Simulation summary

C11H21AuCl4N2 (Cmc21); r2SCAN+rVV10 shifted to the HSE06 gap; refractive index at long wavelengths 1.77; electronic permittivity 3.12; refractive index at 589 nm 1.84; birefringence at long wavelengths 0.120; birefringence at 589 nm 0.208; onset of direct absorption at 1 per μm 2.64 eV
Na2TiSnCl8 (P2/m); r2SCAN+rVV10 shifted to the HSE06 gap; refractive index at long wavelengths 2.48; electronic permittivity 6.14; birefringence at long wavelengths 1.323; birefringence at 589 nm 1.789; onset of direct absorption at 1 per μm 0.93 eV; theoretical onset above band gap 0.02 eV
Ba(SCN)Cl·H$_{2}$O (Pnma, orthorhombic); r2SCAN+rVV10 shifted to the HSE06 gap; refractive index at long wavelengths 1.79; electronic permittivity 3.20; refractive index at 589 nm 1.82; birefringence at long wavelengths 0.281; birefringence at 589 nm 0.312; Abbe number 34
CuNaPS$_{4}$ (I4/mcm, tetragonal); r2SCAN shifted to the HSE06 gap; refractive index at long wavelengths 2.55; electronic permittivity 6.53; refractive index at 589 nm 1.00; birefringence at long wavelengths 0.686; birefringence at 589 nm 0.157; onset of direct absorption at 1 per μm 1.77 eV
Si clathrate IV; r2SCAN shifted to the HSE06 gap; refractive index at long wavelengths 3.07; electronic permittivity 9.40; refractive index at 589 nm 3.45; birefringence at long wavelengths 0.027; birefringence at 589 nm 0.042; onset of direct absorption at 1 per μm 2.39 eV; vs expt.: Si (Fd-3m): refractive index = 3.45 (infrared), electronic permittivity = 11.9 (optical frequency)
InScAg$_{2}$S$_{4}$ (I-4, tetragonal); r2SCAN shifted to the HSE06 gap; refractive index at long wavelengths 2.39; electronic permittivity 5.73; refractive index at 589 nm 2.57; birefringence at long wavelengths 0.009; birefringence at 589 nm 0.004; onset of direct absorption at 1 per μm 2.74 eV
Rb2SmInI6 (R3); r2SCAN+rVV10 shifted to the HSE06 gap; refractive index at long wavelengths 2.01; electronic permittivity 4.05; refractive index at 589 nm 2.13; birefringence at long wavelengths 0.040; birefringence at 589 nm 0.045; Abbe number 9.8
RbGeBr3 (R3m); r2SCAN+rVV10 shifted to the HSE06 gap; refractive index at long wavelengths 2.35; electronic permittivity 5.50; refractive index at 589 nm 2.64; birefringence at long wavelengths 0.002; birefringence at 589 nm 0.033; onset of direct absorption at 1 per μm 1.36 eV